| Crystal | Space group | Theory | Intensity reflection coefficient at 450 nm [%] | Intensity reflection coefficient at 550 nm [%] | Intensity reflection coefficient at 633 nm [%] | Intensity reflection coefficient at 650 nm [%] |
|---|---|---|---|---|---|---|
| LaMnRuGe2 | I-4m2 | r2SCAN meta-GGA | 46 | 49 | 50 | 51 |